Computed values

CPb3 (space group Pmmn) by PBEsol => ΔE_f 0.89 eV atom⁻¹
Co3RhAs4P4 (space group P1) by optPBE-vdW (remark: doubtful: it includes the strain energy of another functional's geometry) => ΔE_f -0.40 eV atom⁻¹
CdHg3Se2Te2 (space group R3m) by r²SCAN => ΔE_f -0.32 eV atom⁻¹
OsAlO4 (space group P2_1/c) by WC (remark: doubtful: it includes the strain energy of another functional's geometry) => ΔE_f -1.87 eV atom⁻¹
uranium(V,VI) oxide (space group P-31m) by OFR2 (remark: doubtful: it includes the strain energy of another functional's geometry) => ΔE_f -3.06 eV atom⁻¹ [expt.: U3O8 (α, Amm2): formation enthalpy -854.1 kcal/mol (298 K, combustion calorimetry)]
AlGa3Se3S2 (space group Cm) by r²SCAN => ΔE_f -0.63 eV atom⁻¹
BaSr3Ni2H8 (space group Amm2) by r²SCAN => ΔE_f -0.44 eV atom⁻¹
CoPdNi4 (space group P3m1) by AM05 (remark: doubtful: it includes the strain energy of another functional's geometry) => ΔE_f 0.06 eV atom⁻¹
Ag4SbAs3Se4 (space group Pm) by LDA (remark: doubtful: it includes the strain energy of another functional's geometry) => ΔE_f 0.07 eV atom⁻¹
YZrHCl (space group R3m) by WC (remark: doubtful: it includes the strain energy of another functional's geometry) => ΔE_f -0.78 eV atom⁻¹
MgLaRhSi2 (space group I-4m2) by r²SCAN => ΔE_f -0.78 eV atom⁻¹
RbCdSbBr6 (space group P312) by PET-OMat-S (machine-learned potential) => ΔE_f -1.12 eV atom⁻¹
TiTa2Ge6 (space group C222) by PBEsol => ΔE_f -0.40 eV atom⁻¹
HfTaAg (space group P4/nmm) by HSE06 (remark: doubtful: it includes the strain energy of another functional's geometry) => ΔE_f -0.04 eV atom⁻¹
CaMg4NbO6 (space group C2/m) by PBEsol => ΔE_f -2.42 eV atom⁻¹
lanthanum titanium trioxide (space group C2/m) by MACE-MPA-0 (machine-learned potential) => ΔE_f -3.33 eV atom⁻¹